Computed values

aqueous equilibrium [VO(H2O)5]²⁺ + C2H4O7P2⁴⁻ ⇌ [VO(C2H5O7P2)(OH)(H2O)2]²⁻ + 2 H2O, ligand, in any protonation state: 1-hydroxyethane-1,1-diphosphonate; LC-ωPBE-D3(BJ)/SMD//B3LYP-D4 with no outer waters (remark: the same calculation in ωB97M-V/SMD missed its lab check; the method's mean absolute error on like measurements is 10.4 log units); log10 K_assoc at T = 25 °C 43.2
the aqueous equilibrium [Au(H2O)2]⁺ + C10H12N2O8⁴⁻ ⇌ [Au(C10H13N2O8)(OH)]³⁻ + H2O, ligand, in any protonation state: ethylenediaminetetraacetate; ωB97M-V/SMD//B3LYP-D4 with 12 explicit outer waters (remark: this method missed its lab check; the method's mean absolute error on like measurements is 2.5 log units); log10 K_assoc at T = 25 °C 13.8; standard free energy of reaction (ΔG°_r, 25 °C) -78.8 kJ/mol
displacement of H2O from [Bi(NH3)3(H2O)5]³⁺ by NH3 to form [Bi(NH3)4(H2O)4]³⁺ in aqueous solution; ωB97M-V/SMD//B3LYP-D4 with 12 explicit outer waters plus a DLPNO-CCSD(T) correction found without them (remark: the same calculation in ωB97M-V/SMD missed its lab check; the method's mean absolute error on like measurements is 2.3 log units); log10 K_assoc at T = 25 °C 4.8
displacement of H2O from [In(C3H4N2)2(H2O)4]³⁺ by C3H4N2 to form [In(C3H4N2)3(H2O)3]³⁺ in aqueous solution, ligand, in any protonation state: imidazole; LC-ωPBE-D3(BJ)/SMD//B3LYP-D4 with no outer waters (remark: the same calculation in ωB97M-V/SMD missed its lab check; the method's mean absolute error on like measurements is 10.4 log units); log10 K_assoc at T = 25 °C 6.6
binding of C2O4²⁻ to [Pd(C2O4)(H2O)2] in water to give [Pd(C2O4)2]²⁻ and 2 H2O, ligand, in any protonation state: oxalate; PBE0-D3(BJ)/SMD//B3LYP-D4 with 12 explicit outer waters (remark: the same calculation in ωB97M-V/SMD missed its lab check; the method's mean absolute error on like measurements is 3.3 log units); log10 K_assoc at T = 25 °C 4.9
the aqueous equilibrium [Cd(H2PO4)(H2O)5]⁺ + H2PO4⁻ ⇌ [Cd(H2PO4)2(H2O)4] + H2O, ligand, in any protonation state: phosphate; r²SCAN-D4/SMD//B3LYP-D4 with 12 explicit outer waters (remark: the same calculation in ωB97M-V/SMD missed its lab check; the method's mean absolute error on like measurements is 2.9 log units); log10 K_assoc at T = 25 °C -0.2
aqueous-phase complex formation equilibrium [Ce(H2O)8]³⁺ + C7H5O2⁻ ⇄ [Ce(C7H5O2)(H2O)7]²⁺ + H2O, ligand, in any protonation state: benzoate; ωB97M-V/C-PCM//B3LYP-D4 with no outer waters (remark: the same calculation in ωB97M-V/SMD missed its lab check); log10 K_assoc at T = 25 °C 15.2
complexation reaction [Ru(C2H8N2)2(H2O)2]³⁺ + C2H8N2 = [Ru(C2H8N2)3]³⁺ + 2 H2O in water, ligand, in any protonation state: ethylenediamine; LC-ωPBE-D3(BJ)/SMD//B3LYP-D4 with no outer waters (remark: the same calculation in ωB97M-V/SMD missed its lab check; the method's mean absolute error on like measurements is 10.4 log units); log10 K_assoc at T = 25 °C 22.6
ligand substitution [Co(NO3)(H2O)5]²⁺ + NO3⁻ ⇄ [Co(NO3)2(H2O)4]⁺ + H2O in aqueous medium, ligand, in any protonation state: nitrate; DLPNO-CCSD(T)/CBS//B3LYP-D4 plus ωB97M-V/SMD solvation with no outer waters (remark: the same calculation in ωB97M-V/SMD missed its lab check; the method's mean absolute error on like measurements is 9.5 log units); log10 K_assoc at T = 25 °C 4.3
the aqueous equilibrium [Al(C2H4NO2)2(H2O)2]⁺ + C2H4NO2⁻ ⇌ [Al(C2H4NO2)3] + 2 H2O, ligand, in any protonation state: glycinate; PBE0-D3(BJ)/SMD//B3LYP-D4 with 12 explicit outer waters (remark: the same calculation in ωB97M-V/SMD missed its lab check; the method's mean absolute error on like measurements is 3.3 log units); log10 K_assoc at T = 25 °C 4.2
ligand substitution [Y(H2PO4)(H2O)7]²⁺ + H2PO4⁻ ⇄ [Y(H2PO4)2(H2O)6]⁺ + H2O in aqueous medium, ligand, in any protonation state: phosphate; PBE0-D3(BJ)/SMD//B3LYP-D4 with no outer waters (remark: the same calculation in ωB97M-V/SMD missed its lab check; the method's mean absolute error on like measurements is 10.0 log units); log10 K_assoc at T = 25 °C 9.3
Ag(C2H8N2)(H2O)2+ + C2H8N2 = Ag(C2H8N2)2+ + 2 H2O (in water), ligand, in any protonation state: ethylenediamine; ωB97M-V/SMD//B3LYP-D4 with 12 explicit outer waters (remark: this method missed its lab check; the method's mean absolute error on like measurements is 2.5 log units; a structure keeps a stray imaginary mode); log10 K_assoc at T = 25 °C 5.8; standard free energy of reaction (ΔG°_r, 25 °C) -33.0 kJ/mol